When C7GePb2Si6 in R3m is calculated with TASK, the N(E) within ~0.4 eV of EF is 0.096 states/eV per atom.

When CoNi4 in I4/m (+1.5% shear strain between [110] and [001]) is calculated with PBEsol+DMFT, the calculated VBM–CBM gap is 0.00 eV.

When Hf3SSe3Te2 in Cm ([010] axis strained uniaxially by -1.5%) is calculated with r2SCAN+rVV10, the maximum first-shell S–neighbour separation r_max is 2.549 Å and the average transverse strain is 0.286 %.

We ran r²SCAN on Cd4MnS4Se in I-4 (ferromagnetic (001) planes stacked antiferromagnetically) and found that its max. atomic spin moment ms is 4.370 Bohr magnetons and its energy difference ΔE with respect to the ferromagnetically initialised state is -0.43 meV per Mn atom.

When Cd2Zn4S2TeSe3 in Cm is calculated with r2SCANh, the calculated VBM–CBM gap is 1.81 eV.

We ran HSE on ordered Ge0.5Sn0.5S0.5Te0.5 in R3m (shear strain of +5.4% between the [11-20] and [0001] directions) and found that its average nearest-neighbor distance is 2.757 Å, its shortest bond length from S to its first coordination sphere is 2.719 Å and its maximum first-shell S–neighbour separation r_max is 3.391 Å.

We ran GGA-PBEsol on As2BiSb3Y6 in C2/m and found that its formation energy from the elements is -1.26 eV atom⁻¹.

We ran r²SCAN on Mg6SSe4Te in C2/m and found that its lattice constant a is 6.749 Å, its unit-cell parameter b is 11.69 Å, its lattice constant c is 6.731 Å, its mass density is 4.116 g/cc, its average nearest-neighbor distance is 2.670 Å and its cell angle beta (conventional cell) is 109.3 degrees.

We ran GGA-PBEsol on AgCoW2 in Pmm2 (under 8 GPa pressure) and found that its N(E) within ~0.2 eV of EF is 0.782 states/eV per atom and its average vF is 3.347 10⁵ m/s.

When InAl2N2Sb in P3m1 is calculated with N12-SX, the calculated VBM–CBM gap is 0.00 eV.

We ran GAM on S3Se5VZr3 in P3m1 (remark: doubtful: the average over energy may be far from the value at the Fermi level itself, and can even change the other way) and found that its N(E) within ~0.4 eV of EF is 0.407 states/eV per atom.

We ran HSE on CrPt4AuP in P4/mmm (remark: doubtful: the result may have an error that comes from the set-up or the analysis) and found that its lowest q = 0 optical phonon frequency ν_opt (minus sign if imaginary) is -178.2 cm-1.

When ordered Cd0.5Zn0.5Se in P3m1 (-3.6% biaxial strain parallel to (0001)) is calculated with PBEsol+D3, the ΔE vs. the undeformed cell is 19.93 meV/atom and the avg. in-plane stress (+ = tension) is -3.666 GPa.

We ran LDA on As2BaNiV in I-4m2 (magnetic ordering: UUD) and found that its N(E) within ~0.4 eV of EF is 0.628 states/eV per atom, its spin polarisation near the Fermi level is 9.98 %, its max. atomic spin moment ms is 0.921 Bohr magnetons and its E − E(FM start) is 4.998 meV per V atom.

We ran WC on CoGe4 in P3_121 (at the lattice parameters of RuGe4) and found that its N(E) within ~0.4 eV of EF is 0.302 states/eV per atom.

When Bi2GaSn in Fm-3m is calculated with LAK, the mean atomic volume is 30.7 Å³ per atom.